DFT-r2SCAN run on Fe5Ga3 (Cmmm, no. 65) finished: D_calc = 7.98 g cm⁻³, energy above the lowest-energy combination of other phases = 27 meV/atom, cohesion energy = 4.07 eV/atom, density of states at the Fermi level = 0.36 per eV per atom